Relaxed structures from a DFT study of these cases:
- a 2-atom Pd cluster on W(110), with half a layer of O in threefold hollows (2×1)
- a single Pd adatom on W(110), with half a layer of O in threefold hollows (2×1)
- a 3-atom Pd cluster on W(110), with half a layer of O in threefold hollows (2×1)
- a 4-atom Pd cluster on W(110), with half a layer of O in threefold hollows (2×1)
- a 5-atom Pd cluster on W(110), with half a layer of O in threefold hollows (2×1)
- a 6-atom Pd cluster on W(110), with half a layer of O in threefold hollows (2×1)

They can include metastable forms and reference structures, such as a clean host or a free molecule. Learned potentials proposed many of the starting structures, and made any amorphous part.

A slab (O8PdW64), relaxed in r2SCAN+rVV10 with the first 32 atoms held:
73
Lattice="10.9511 0 0 -3.6504 10.3248 0 0 0 26.4" pbc="T T F"
W 0.913 1.291 2
W 3.65 1.291 2
W 6.388 1.291 2
W 9.126 1.291 2
W 0 3.872 2
W 2.738 3.872 2
W 5.476 3.872 2
W 8.213 3.872 2
W -0.913 6.453 2
W 1.825 6.453 2
W 4.563 6.453 2
W 7.301 6.453 2
W -1.825 9.034 2
W 0.913 9.034 2
W 3.65 9.034 2
W 6.388 9.034 2
W 0 0 4.235
W 2.738 0 4.235
W 5.476 0 4.235
W 8.213 0 4.235
W -0.913 2.581 4.235
W 1.825 2.581 4.235
W 4.563 2.581 4.235
W 7.301 2.581 4.235
W -1.825 5.162 4.235
W 0.913 5.162 4.235
W 3.65 5.162 4.235
W 6.388 5.162 4.235
W -2.738 7.744 4.235
W 0 7.744 4.235
W 2.738 7.744 4.235
W 5.476 7.744 4.235
W 2.715 3.878 6.447
W 0.9 1.303 6.498
W 3.633 1.302 6.45
W 6.381 1.296 6.5
W 9.109 1.302 6.467
W -0.02 3.887 6.498
W 5.459 3.871 6.48
W 8.187 3.887 6.473
W -0.925 6.469 6.511
W 1.808 6.465 6.455
W 4.558 6.459 6.501
W 7.287 6.464 6.489
W 0.899 9.048 6.458
W 3.646 9.039 6.501
W 6.372 9.04 6.465
W -1.823 9.059 6.48
W 4.456 2.658 8.644
W 3.538 5.234 8.643
W 5.383 0.084 8.66
W 10.866 0.07 8.665
W 1.836 2.559 8.71
W 7.304 2.551 8.719
W 9.929 2.691 8.667
W 0.918 5.142 8.707
W 6.366 5.107 8.739
W 9.03 5.233 8.722
W 0.021 7.732 8.712
W 5.504 7.706 8.744
W 2.647 7.825 8.661
W 8.133 7.878 8.674
W -0.896 10.31 8.706
W 4.587 10.289 8.723
O 1.323 0.916 9.853
O 6.815 0.896 9.856
O 5.87 3.447 9.873
O 0.428 3.492 9.858
O 4.89 6.034 9.866
O -0.449 6.089 9.876
O -1.338 8.695 9.883
O 4.073 8.651 9.869
Pd 7.604 6.384 10.682

A slab (O8PdW64), relaxed in RPBE with the first 32 atoms held:
73
Lattice="10.9511 0 0 -3.6504 10.3248 0 0 0 26.4" pbc="T T F"
W 0.913 1.291 2
W 3.65 1.291 2
W 6.388 1.291 2
W 9.126 1.291 2
W 0 3.872 2
W 2.738 3.872 2
W 5.476 3.872 2
W 8.213 3.872 2
W -0.913 6.453 2
W 1.825 6.453 2
W 4.563 6.453 2
W 7.301 6.453 2
W -1.825 9.034 2
W 0.913 9.034 2
W 3.65 9.034 2
W 6.388 9.034 2
W 0 0 4.235
W 2.738 0 4.235
W 5.476 0 4.235
W 8.213 0 4.235
W -0.913 2.581 4.235
W 1.825 2.581 4.235
W 4.563 2.581 4.235
W 7.301 2.581 4.235
W -1.825 5.162 4.235
W 0.913 5.162 4.235
W 3.65 5.162 4.235
W 6.388 5.162 4.235
W -2.738 7.744 4.235
W 0 7.744 4.235
W 2.738 7.744 4.235
W 5.476 7.744 4.235
W 0.898 1.301 6.544
W 3.631 1.304 6.491
W 6.38 1.296 6.546
W 9.106 1.303 6.511
W -0.024 3.887 6.546
W 2.712 3.878 6.487
W 5.459 3.873 6.527
W 8.185 3.889 6.523
W 1.805 6.466 6.497
W 4.558 6.457 6.549
W 7.286 6.464 6.539
W 0.897 9.05 6.5
W 3.646 9.038 6.548
W 6.373 9.04 6.516
W -1.825 9.055 6.528
W -0.928 6.468 6.56
W 5.377 0.088 8.742
W 10.858 0.077 8.749
W 4.451 2.665 8.727
W 3.529 5.234 8.723
W 2.64 7.833 8.741
W 1.821 2.566 8.791
W 7.289 2.562 8.806
W 9.923 2.69 8.751
W 0.908 5.15 8.788
W 6.357 5.125 8.837
W 9.025 5.243 8.824
W 0.012 7.74 8.794
W 5.489 7.717 8.835
W 8.125 7.867 8.772
W -0.908 10.315 8.788
W 4.574 10.302 8.808
O 1.322 0.921 9.977
O 6.808 0.904 9.982
O 0.422 3.497 9.982
O 5.856 3.451 9.999
O 4.861 6.036 9.99
O -0.433 6.1 10.004
O -1.332 8.705 10.008
O 4.067 8.662 9.995
Pd 7.604 6.384 10.854

A slab (O8PdW64), relaxed in PBEsol with the first 32 atoms held:
73
Lattice="10.9511 0 0 -3.6504 10.3248 0 0 0 26.4" pbc="T T F"
W 0.913 1.291 2
W 3.65 1.291 2
W 6.388 1.291 2
W 9.126 1.291 2
W 0 3.872 2
W 2.738 3.872 2
W 5.476 3.872 2
W 8.213 3.872 2
W -0.913 6.453 2
W 1.825 6.453 2
W 4.563 6.453 2
W 7.301 6.453 2
W -1.825 9.034 2
W 0.913 9.034 2
W 3.65 9.034 2
W 6.388 9.034 2
W 0 0 4.235
W 2.738 0 4.235
W 5.476 0 4.235
W 8.213 0 4.235
W -0.913 2.581 4.235
W 1.825 2.581 4.235
W 4.563 2.581 4.235
W 7.301 2.581 4.235
W -1.825 5.162 4.235
W 0.913 5.162 4.235
W 3.65 5.162 4.235
W 6.388 5.162 4.235
W -2.738 7.744 4.235
W 0 7.744 4.235
W 2.738 7.744 4.235
W 5.476 7.744 4.235
W 3.632 1.304 6.438
W 2.713 3.88 6.436
W 1.806 6.467 6.444
W 0.898 9.05 6.446
W 0.897 1.304 6.483
W 6.378 1.296 6.484
W 9.108 1.304 6.456
W -0.023 3.889 6.483
W 5.457 3.871 6.465
W 8.186 3.888 6.463
W -0.928 6.47 6.495
W 4.556 6.459 6.488
W 7.286 6.466 6.481
W 3.645 9.039 6.487
W 6.372 9.042 6.456
W -1.824 9.06 6.464
W 5.383 0.09 8.638
W 10.865 0.082 8.645
W 4.456 2.666 8.623
W 9.929 2.7 8.646
W 3.535 5.24 8.622
W 2.647 7.833 8.639
W 1.825 2.566 8.681
W 7.293 2.555 8.693
W 0.906 5.148 8.679
W 6.35 5.11 8.713
W 9.03 5.242 8.703
W 0.012 7.738 8.684
W 5.495 7.71 8.72
W 8.137 7.892 8.656
W -0.907 10.316 8.676
W 4.576 10.294 8.695
O 1.331 0.922 9.831
O 6.818 0.899 9.834
O 0.433 3.496 9.837
O 4.893 6.037 9.845
O 4.078 8.654 9.848
O 5.871 3.448 9.852
O -0.443 6.095 9.854
O -1.328 8.703 9.861
Pd 7.595 6.388 10.633

A slab (O8Pd2W64), relaxed in r2SCAN+rVV10 with the first 32 atoms held:
74
Lattice="10.9511 0 0 -3.6504 10.3248 0 0 0 26.4" pbc="T T F"
W 0.913 1.291 2
W 3.65 1.291 2
W 6.388 1.291 2
W 9.126 1.291 2
W 0 3.872 2
W 2.738 3.872 2
W 5.476 3.872 2
W 8.213 3.872 2
W -0.913 6.453 2
W 1.825 6.453 2
W 4.563 6.453 2
W 7.301 6.453 2
W -1.825 9.034 2
W 0.913 9.034 2
W 3.65 9.034 2
W 6.388 9.034 2
W 0 0 4.235
W 2.738 0 4.235
W 5.476 0 4.235
W 8.213 0 4.235
W -0.913 2.581 4.235
W 1.825 2.581 4.235
W 4.563 2.581 4.235
W 7.301 2.581 4.235
W -1.825 5.162 4.235
W 0.913 5.162 4.235
W 3.65 5.162 4.235
W 6.388 5.162 4.235
W -2.738 7.744 4.235
W 0 7.744 4.235
W 2.738 7.744 4.235
W 5.476 7.744 4.235
W 3.63 1.297 6.438
W 2.715 3.878 6.441
W 0.899 9.049 6.447
W 0.891 1.305 6.497
W 6.374 1.29 6.483
W 9.102 1.305 6.478
W -0.019 3.891 6.504
W 5.461 3.869 6.48
W 8.194 3.885 6.5
W -0.918 6.478 6.494
W 1.811 6.469 6.452
W 4.56 6.456 6.499
W 7.288 6.46 6.491
W 3.648 9.037 6.501
W 6.373 9.041 6.472
W -1.828 9.056 6.483
W 5.38 0.081 8.644
W 4.452 2.652 8.627
W 3.543 5.236 8.64
W 10.858 0.092 8.669
W 7.284 2.538 8.749
W 1.834 2.562 8.698
W 9.947 2.673 8.723
W 0.924 5.149 8.698
W 6.364 5.111 8.747
W 9.045 5.27 8.736
W 0.02 7.737 8.698
W 5.506 7.706 8.747
W 2.65 7.831 8.656
W 8.142 7.853 8.686
W -0.896 10.309 8.699
W 4.576 10.293 8.724
O 1.337 0.913 9.854
O 6.79 0.865 9.872
O 5.798 3.433 9.873
O 0.485 3.508 9.878
O 4.891 6.04 9.871
O -0.389 6.124 9.891
O 4.076 8.646 9.868
O -1.351 8.695 9.877
Pd 7.6 6.352 10.71
Pd 8.602 3.684 10.758

A slab (O8Pd2W64), relaxed in RPBE with the first 32 atoms held:
74
Lattice="10.9511 0 0 -3.6504 10.3248 0 0 0 26.4" pbc="T T F"
W 0.913 1.291 2
W 3.65 1.291 2
W 6.388 1.291 2
W 9.126 1.291 2
W 0 3.872 2
W 2.738 3.872 2
W 5.476 3.872 2
W 8.213 3.872 2
W -0.913 6.453 2
W 1.825 6.453 2
W 4.563 6.453 2
W 7.301 6.453 2
W -1.825 9.034 2
W 0.913 9.034 2
W 3.65 9.034 2
W 6.388 9.034 2
W 0 0 4.235
W 2.738 0 4.235
W 5.476 0 4.235
W 8.213 0 4.235
W -0.913 2.581 4.235
W 1.825 2.581 4.235
W 4.563 2.581 4.235
W 7.301 2.581 4.235
W -1.825 5.162 4.235
W 0.913 5.162 4.235
W 3.65 5.162 4.235
W 6.388 5.162 4.235
W -2.738 7.744 4.235
W 0 7.744 4.235
W 2.738 7.744 4.235
W 5.476 7.744 4.235
W 0.889 1.304 6.544
W 3.629 1.298 6.478
W 6.374 1.291 6.53
W 9.1 1.307 6.526
W 2.713 3.879 6.481
W 5.462 3.87 6.526
W -0.921 6.474 6.546
W 1.809 6.47 6.492
W 4.56 6.456 6.546
W 7.289 6.46 6.542
W 0.897 9.05 6.487
W 3.647 9.037 6.548
W 6.372 9.042 6.519
W -1.829 9.053 6.529
W -0.023 3.889 6.552
W 8.193 3.887 6.552
W 5.377 0.088 8.724
W 4.447 2.657 8.707
W 3.535 5.24 8.716
W 2.645 7.837 8.735
W 10.853 0.095 8.754
W 1.826 2.568 8.778
W 7.274 2.554 8.846
W 9.944 2.677 8.818
W 6.351 5.126 8.844
W 0.914 5.157 8.779
W 9.036 5.266 8.85
W 0.01 7.742 8.779
W 5.494 7.718 8.838
W 8.135 7.852 8.777
W -0.907 10.315 8.779
W 4.563 10.305 8.812
O 1.337 0.918 9.977
O 6.778 0.869 10
O 5.777 3.437 10.001
O 0.501 3.517 10.005
O 4.866 6.045 9.994
O -0.372 6.137 10.02
O -1.344 8.705 10.001
O 4.07 8.655 9.995
Pd 8.621 3.649 10.929
Pd 7.589 6.371 10.87

A slab (O8Pd2W64), relaxed in PBEsol with the first 32 atoms held:
74
Lattice="10.9511 0 0 -3.6504 10.3248 0 0 0 26.4" pbc="T T F"
W 0.913 1.291 2
W 3.65 1.291 2
W 6.388 1.291 2
W 9.126 1.291 2
W 0 3.872 2
W 2.738 3.872 2
W 5.476 3.872 2
W 8.213 3.872 2
W -0.913 6.453 2
W 1.825 6.453 2
W 4.563 6.453 2
W 7.301 6.453 2
W -1.825 9.034 2
W 0.913 9.034 2
W 3.65 9.034 2
W 6.388 9.034 2
W 0 0 4.235
W 2.738 0 4.235
W 5.476 0 4.235
W 8.213 0 4.235
W -0.913 2.581 4.235
W 1.825 2.581 4.235
W 4.563 2.581 4.235
W 7.301 2.581 4.235
W -1.825 5.162 4.235
W 0.913 5.162 4.235
W 3.65 5.162 4.235
W 6.388 5.162 4.235
W -2.738 7.744 4.235
W 0 7.744 4.235
W 2.738 7.744 4.235
W 5.476 7.744 4.235
W 3.628 1.298 6.426
W 2.713 3.88 6.43
W 1.81 6.471 6.44
W 0.898 9.051 6.435
W 0.888 1.307 6.483
W 6.372 1.289 6.469
W 9.1 1.307 6.468
W -0.022 3.892 6.488
W 5.46 3.868 6.465
W 8.193 3.887 6.491
W -0.919 6.48 6.478
W 4.558 6.456 6.486
W 7.288 6.462 6.483
W 3.646 9.036 6.487
W 6.373 9.043 6.463
W -1.83 9.058 6.468
W 5.38 0.087 8.622
W 10.858 0.103 8.649
W 4.448 2.657 8.605
W 3.54 5.242 8.618
W 2.651 7.838 8.634
W 7.27 2.541 8.724
W 1.823 2.567 8.671
W 9.948 2.682 8.705
W 6.347 5.112 8.72
W 0.912 5.154 8.671
W 9.048 5.285 8.716
W 0.009 7.743 8.668
W 5.498 7.71 8.724
W 8.145 7.87 8.667
W -0.907 10.316 8.67
W 4.565 10.296 8.698
O 1.345 0.918 9.832
O 4.895 6.042 9.849
O 4.08 8.649 9.847
O 6.792 0.865 9.851
O 5.798 3.432 9.851
O 0.489 3.513 9.857
O -0.381 6.132 9.869
O -1.341 8.703 9.855
Pd 8.592 3.701 10.715
Pd 7.591 6.354 10.662

A slab (O8Pd3W64), relaxed in r2SCAN+rVV10 with the first 32 atoms held:
75
Lattice="10.9511 0 0 -3.6504 10.3248 0 0 0 26.4" pbc="T T F"
W 0.913 1.291 2
W 3.65 1.291 2
W 6.388 1.291 2
W 9.126 1.291 2
W 0 3.872 2
W 2.738 3.872 2
W 5.476 3.872 2
W 8.213 3.872 2
W -0.913 6.453 2
W 1.825 6.453 2
W 4.563 6.453 2
W 7.301 6.453 2
W -1.825 9.034 2
W 0.913 9.034 2
W 3.65 9.034 2
W 6.388 9.034 2
W 0 0 4.235
W 2.738 0 4.235
W 5.476 0 4.235
W 8.213 0 4.235
W -0.913 2.581 4.235
W 1.825 2.581 4.235
W 4.563 2.581 4.235
W 7.301 2.581 4.235
W -1.825 5.162 4.235
W 0.913 5.162 4.235
W 3.65 5.162 4.235
W 6.388 5.162 4.235
W -2.738 7.744 4.235
W 0 7.744 4.235
W 2.738 7.744 4.235
W 5.476 7.744 4.235
W 3.63 1.296 6.433
W 2.719 3.881 6.438
W 1.811 6.468 6.441
W 0.896 9.043 6.435
W 0.891 1.31 6.503
W 6.376 1.288 6.483
W 9.107 1.304 6.506
W -0.014 3.898 6.492
W 5.464 3.868 6.479
W 8.196 3.882 6.503
W -0.921 6.477 6.495
W 4.561 6.455 6.499
W 7.29 6.46 6.498
W 3.641 9.032 6.486
W 6.367 9.045 6.484
W -1.837 9.057 6.484
W 5.376 0.074 8.63
W 4.453 2.655 8.625
W 3.548 5.241 8.636
W 2.649 7.831 8.641
W 10.878 0.079 8.72
W 1.837 2.569 8.688
W 9.955 2.705 8.744
W 0.925 5.154 8.685
W 9.057 5.253 8.74
W 0.021 7.737 8.69
W 5.494 7.709 8.747
W 8.134 7.873 8.695
W -0.895 10.313 8.688
W 7.275 2.541 8.755
W 6.366 5.11 8.751
W 4.554 10.283 8.754
O 1.4 0.928 9.875
O 6.717 0.855 9.874
O 5.792 3.438 9.879
O 0.538 3.542 9.893
O 4.895 6.037 9.872
O -0.395 6.125 9.884
O 4.051 8.615 9.884
O -1.339 8.691 9.877
Pd 7.618 6.332 10.709
Pd 9.545 1.081 10.758
Pd 8.57 3.684 10.788

A slab (O8Pd3W64), relaxed in r2SCAN+rVV10 with the first 32 atoms held:
75
Lattice="10.9511 0 0 -3.6504 10.3248 0 0 0 26.4" pbc="T T F"
W 0.913 1.291 2
W 3.65 1.291 2
W 6.388 1.291 2
W 9.126 1.291 2
W 0 3.872 2
W 2.738 3.872 2
W 5.476 3.872 2
W 8.213 3.872 2
W -0.913 6.453 2
W 1.825 6.453 2
W 4.563 6.453 2
W 7.301 6.453 2
W -1.825 9.034 2
W 0.913 9.034 2
W 3.65 9.034 2
W 6.388 9.034 2
W 0 0 4.235
W 2.738 0 4.235
W 5.476 0 4.235
W 8.213 0 4.235
W -0.913 2.581 4.235
W 1.825 2.581 4.235
W 4.563 2.581 4.235
W 7.301 2.581 4.235
W -1.825 5.162 4.235
W 0.913 5.162 4.235
W 3.65 5.162 4.235
W 6.388 5.162 4.235
W -2.738 7.744 4.235
W 0 7.744 4.235
W 2.738 7.744 4.235
W 5.476 7.744 4.235
W 3.626 1.29 6.449
W 0.875 1.305 6.481
W 6.378 1.283 6.477
W 9.09 1.316 6.474
W -0.026 3.892 6.498
W 2.719 3.882 6.49
W 5.466 3.861 6.469
W 8.189 3.89 6.5
W -0.919 6.478 6.497
W 1.826 6.461 6.49
W 4.551 6.467 6.481
W 7.302 6.474 6.457
W 0.912 9.041 6.459
W 3.637 9.042 6.493
W -1.829 9.064 6.48
W 6.368 9.05 6.47
W 4.481 2.555 8.616
W 6.349 5.192 8.636
W 5.492 7.725 8.642
W 5.383 0.033 8.653
W 10.854 0.143 8.658
W 1.779 2.57 8.727
W 9.944 2.712 8.701
W 3.663 5.127 8.717
W 0.859 5.214 8.715
W 2.681 7.724 8.741
W -0.026 7.793 8.689
W 8.136 7.89 8.683
W -0.917 10.321 8.702
W 4.561 10.301 8.711
W 7.227 2.556 8.761
W 9.056 5.315 8.75
O 6.804 0.841 9.882
O 1.339 0.896 9.882
O 3.215 3.433 9.9
O 0.428 3.523 9.897
O 2.36 6.062 9.922
O -0.438 6.19 9.917
O 4.163 8.632 9.865
O -1.394 8.709 9.887
Pd 5.72 3.832 10.677
Pd 7.344 6.335 10.662
Pd 8.483 3.719 10.753

A slab (O8Pd3W64), relaxed in RPBE with the first 32 atoms held:
75
Lattice="10.9511 0 0 -3.6504 10.3248 0 0 0 26.4" pbc="T T F"
W 0.913 1.291 2
W 3.65 1.291 2
W 6.388 1.291 2
W 9.126 1.291 2
W 0 3.872 2
W 2.738 3.872 2
W 5.476 3.872 2
W 8.213 3.872 2
W -0.913 6.453 2
W 1.825 6.453 2
W 4.563 6.453 2
W 7.301 6.453 2
W -1.825 9.034 2
W 0.913 9.034 2
W 3.65 9.034 2
W 6.388 9.034 2
W 0 0 4.235
W 2.738 0 4.235
W 5.476 0 4.235
W 8.213 0 4.235
W -0.913 2.581 4.235
W 1.825 2.581 4.235
W 4.563 2.581 4.235
W 7.301 2.581 4.235
W -1.825 5.162 4.235
W 0.913 5.162 4.235
W 3.65 5.162 4.235
W 6.388 5.162 4.235
W -2.738 7.744 4.235
W 0 7.744 4.235
W 2.738 7.744 4.235
W 5.476 7.744 4.235
W 0.888 1.308 6.549
W 3.629 1.297 6.471
W 6.377 1.29 6.529
W -0.019 3.894 6.544
W 2.715 3.882 6.475
W 5.464 3.869 6.525
W -0.924 6.472 6.544
W 1.808 6.469 6.479
W 4.56 6.455 6.544
W 7.29 6.461 6.548
W 0.894 9.044 6.473
W 3.64 9.033 6.531
W 6.366 9.046 6.534
W -1.839 9.054 6.53
W 9.106 1.305 6.557
W 8.196 3.883 6.558
W 5.373 0.08 8.706
W 4.448 2.662 8.699
W 3.54 5.245 8.71
W 2.646 7.838 8.716
W 10.876 0.083 8.812
W 1.828 2.574 8.766
W 6.354 5.127 8.848
W 0.915 5.157 8.766
W 0.012 7.74 8.769
W 5.48 7.722 8.839
W 8.129 7.867 8.785
W -0.902 10.318 8.764
W 7.263 2.557 8.854
W 9.947 2.694 8.857
W 9.046 5.253 8.851
W 4.545 10.3 8.851
O 1.419 0.936 9.997
O 6.698 0.859 10.001
O 5.769 3.443 10.003
O 0.556 3.553 10.02
O 4.869 6.042 9.994
O -0.378 6.137 10.011
O 4.037 8.62 10.01
O -1.332 8.701 9.996
Pd 9.573 1.028 10.933
Pd 7.605 6.355 10.871
Pd 8.577 3.667 10.958

A slab (O8Pd3W64), relaxed in PBEsol with the first 32 atoms held:
75
Lattice="10.9511 0 0 -3.6504 10.3248 0 0 0 26.4" pbc="T T F"
W 0.913 1.291 2
W 3.65 1.291 2
W 6.388 1.291 2
W 9.126 1.291 2
W 0 3.872 2
W 2.738 3.872 2
W 5.476 3.872 2
W 8.213 3.872 2
W -0.913 6.453 2
W 1.825 6.453 2
W 4.563 6.453 2
W 7.301 6.453 2
W -1.825 9.034 2
W 0.913 9.034 2
W 3.65 9.034 2
W 6.388 9.034 2
W 0 0 4.235
W 2.738 0 4.235
W 5.476 0 4.235
W 8.213 0 4.235
W -0.913 2.581 4.235
W 1.825 2.581 4.235
W 4.563 2.581 4.235
W 7.301 2.581 4.235
W -1.825 5.162 4.235
W 0.913 5.162 4.235
W 3.65 5.162 4.235
W 6.388 5.162 4.235
W -2.738 7.744 4.235
W 0 7.744 4.235
W 2.738 7.744 4.235
W 5.476 7.744 4.235
W 3.628 1.298 6.421
W 2.717 3.883 6.426
W 1.81 6.47 6.429
W 0.895 9.046 6.423
W 0.886 1.312 6.488
W 6.375 1.287 6.468
W 9.106 1.306 6.498
W -0.016 3.901 6.474
W 5.463 3.866 6.465
W 8.195 3.883 6.495
W -0.923 6.48 6.478
W 4.56 6.454 6.486
W 7.289 6.463 6.49
W 3.64 9.031 6.471
W 6.366 9.047 6.476
W -1.84 9.06 6.468
W 5.371 0.077 8.607
W 4.449 2.659 8.603
W 3.545 5.246 8.614
W 2.649 7.835 8.618
W 10.876 0.092 8.704
W 7.262 2.538 8.732
W 1.826 2.575 8.662
W 9.959 2.724 8.724
W 6.351 5.106 8.727
W 0.914 5.161 8.657
W 9.061 5.272 8.719
W 0.01 7.744 8.661
W 5.486 7.708 8.726
W 8.137 7.891 8.675
W -0.908 10.321 8.661
W 4.54 10.28 8.73
O 6.717 0.848 9.853
O 1.402 0.935 9.854
O 5.793 3.432 9.858
O 0.545 3.552 9.871
O 4.898 6.034 9.851
O -0.386 6.136 9.861
O 4.052 8.612 9.862
O -1.33 8.699 9.855
Pd 9.517 1.115 10.711
Pd 8.557 3.706 10.741
Pd 7.611 6.336 10.66

A slab (O8Pd4W64), relaxed in r2SCAN+rVV10 with the first 32 atoms held:
76
Lattice="10.9511 0 0 -3.6504 10.3248 0 0 0 26.4" pbc="T T F"
W 0.913 1.291 2
W 3.65 1.291 2
W 6.388 1.291 2
W 9.126 1.291 2
W 0 3.872 2
W 2.738 3.872 2
W 5.476 3.872 2
W 8.213 3.872 2
W -0.913 6.453 2
W 1.825 6.453 2
W 4.563 6.453 2
W 7.301 6.453 2
W -1.825 9.034 2
W 0.913 9.034 2
W 3.65 9.034 2
W 6.388 9.034 2
W 0 0 4.235
W 2.738 0 4.235
W 5.476 0 4.235
W 8.213 0 4.235
W -0.913 2.581 4.235
W 1.825 2.581 4.235
W 4.563 2.581 4.235
W 7.301 2.581 4.235
W -1.825 5.162 4.235
W 0.913 5.162 4.235
W 3.65 5.162 4.235
W 6.388 5.162 4.235
W -2.738 7.744 4.235
W 0 7.744 4.235
W 2.738 7.744 4.235
W 5.476 7.744 4.235
W 3.632 1.301 6.427
W 2.712 3.869 6.414
W 1.81 6.46 6.425
W 0.903 9.055 6.428
W 0.898 1.316 6.479
W 6.383 1.286 6.479
W 9.104 1.297 6.486
W -0.031 3.89 6.51
W 5.471 3.866 6.484
W 8.193 3.885 6.516
W 4.563 6.444 6.478
W -0.918 6.487 6.487
W 7.288 6.464 6.518
W 3.657 9.031 6.495
W 6.385 9.034 6.512
W -1.839 9.058 6.511
W 5.398 0.076 8.628
W 4.454 2.641 8.614
W 3.521 5.203 8.598
W 2.655 7.826 8.611
W 2.764 0.008 8.685
W 10.884 0.15 8.687
W 1.828 2.575 8.681
W 9.943 2.655 8.748
W 0.95 5.149 8.683
W -1.876 5.336 8.732
W 0.047 7.774 8.656
W 7.285 2.493 8.753
W 6.412 5.081 8.8
W 5.477 7.635 8.796
W 8.154 7.802 8.812
W 4.607 10.253 8.757
O 6.801 0.841 9.878
O 1.413 0.967 9.878
O 5.782 3.376 9.884
O 0.453 3.518 9.87
O 4.754 5.942 9.907
O -0.193 6.197 9.941
O 3.994 8.577 9.876
O -1.242 8.753 9.904
Pd 8.367 3.934 10.701
Pd 6.683 9.049 10.711
Pd 6.476 6.366 11.122
Pd -2.035 6.603 11.091

A slab (O8Pd4W64), relaxed in r2SCAN+rVV10 with the first 32 atoms held:
76
Lattice="10.9511 0 0 -3.6504 10.3248 0 0 0 26.4" pbc="T T F"
W 0.913 1.291 2
W 3.65 1.291 2
W 6.388 1.291 2
W 9.126 1.291 2
W 0 3.872 2
W 2.738 3.872 2
W 5.476 3.872 2
W 8.213 3.872 2
W -0.913 6.453 2
W 1.825 6.453 2
W 4.563 6.453 2
W 7.301 6.453 2
W -1.825 9.034 2
W 0.913 9.034 2
W 3.65 9.034 2
W 6.388 9.034 2
W 0 0 4.235
W 2.738 0 4.235
W 5.476 0 4.235
W 8.213 0 4.235
W -0.913 2.581 4.235
W 1.825 2.581 4.235
W 4.563 2.581 4.235
W 7.301 2.581 4.235
W -1.825 5.162 4.235
W 0.913 5.162 4.235
W 3.65 5.162 4.235
W 6.388 5.162 4.235
W -2.738 7.744 4.235
W 0 7.744 4.235
W 2.738 7.744 4.235
W 5.476 7.744 4.235
W 9.116 1.31 6.441
W 8.191 3.879 6.429
W 7.276 6.459 6.431
W 6.376 9.052 6.445
W 0.909 1.294 6.494
W 3.639 1.29 6.466
W 6.392 1.314 6.475
W -0.005 3.876 6.493
W 2.712 3.877 6.467
W 5.454 3.887 6.493
W -0.917 6.452 6.491
W 1.806 6.471 6.514
W 4.543 6.477 6.498
W -1.822 9.032 6.499
W 0.907 9.034 6.509
W 3.642 9.053 6.514
W 10.881 0.088 8.639
W 9.954 2.657 8.641
W 8.98 5.213 8.605
W 8.109 7.818 8.627
W 8.247 0.001 8.689
W 5.436 0.124 8.673
W 1.852 2.533 8.717
W 7.324 2.577 8.688
W 4.48 2.657 8.667
W 6.399 5.138 8.699
W 3.559 5.219 8.672
W 5.498 7.738 8.685
W 0.924 5.113 8.777
W -0.005 7.668 8.817
W 2.645 7.832 8.835
W -0.863 10.268 8.753
O 1.363 0.891 9.86
O 6.902 0.981 9.866
O 0.418 3.433 9.868
O 5.893 3.497 9.851
O -0.667 5.906 9.898
O 5.052 6.105 9.899
O -1.517 8.588 9.885
O 4.232 8.742 9.897
Pd 1.112 9.231 10.711
Pd 3.088 6.26 10.938
Pd 0.633 6.688 11.353
Pd 2.323 8.062 12.654

A slab (O8Pd4W64), relaxed in r2SCAN+rVV10 with the first 32 atoms held:
76
Lattice="10.9511 0 0 -3.6504 10.3248 0 0 0 26.4" pbc="T T F"
W 0.913 1.291 2
W 3.65 1.291 2
W 6.388 1.291 2
W 9.126 1.291 2
W 0 3.872 2
W 2.738 3.872 2
W 5.476 3.872 2
W 8.213 3.872 2
W -0.913 6.453 2
W 1.825 6.453 2
W 4.563 6.453 2
W 7.301 6.453 2
W -1.825 9.034 2
W 0.913 9.034 2
W 3.65 9.034 2
W 6.388 9.034 2
W 0 0 4.235
W 2.738 0 4.235
W 5.476 0 4.235
W 8.213 0 4.235
W -0.913 2.581 4.235
W 1.825 2.581 4.235
W 4.563 2.581 4.235
W 7.301 2.581 4.235
W -1.825 5.162 4.235
W 0.913 5.162 4.235
W 3.65 5.162 4.235
W 6.388 5.162 4.235
W -2.738 7.744 4.235
W 0 7.744 4.235
W 2.738 7.744 4.235
W 5.476 7.744 4.235
W 3.627 1.296 6.428
W 2.726 3.891 6.441
W 1.815 6.472 6.439
W 0.89 9.038 6.424
W 0.892 1.313 6.503
W 6.385 1.289 6.487
W 9.11 1.308 6.516
W -0.007 3.889 6.517
W 5.48 3.871 6.496
W 8.211 3.871 6.51
W -0.91 6.474 6.476
W 4.561 6.457 6.493
W 7.289 6.454 6.465
W -1.849 9.049 6.494
W 3.645 9.037 6.491
W 6.364 9.041 6.471
W 5.33 0.046 8.599
W 4.464 2.66 8.621
W 3.582 5.25 8.636
W 2.652 7.817 8.639
W 10.854 0.063 8.695
W 1.856 2.582 8.68
W 0.947 5.164 8.688
W -1.864 5.284 8.677
W 0.024 7.738 8.686
W 5.503 7.699 8.72
W 8.131 7.816 8.668
W -0.893 10.298 8.691
W 7.297 2.503 8.806
W 6.441 5.105 8.752
W 4.567 10.273 8.774
W 9.952 2.653 8.852
O -1.408 8.66 9.849
O 6.612 0.759 9.895
O 1.464 0.955 9.904
O 5.79 3.425 9.881
O 0.593 3.588 9.899
O -0.4 6.144 9.866
O 5.014 6.054 9.858
O 4.063 8.595 9.869
Pd 8.397 4.054 10.709
Pd 10.54 1.122 10.985
Pd 8.053 1.442 11.255
Pd 9.631 2.891 12.64
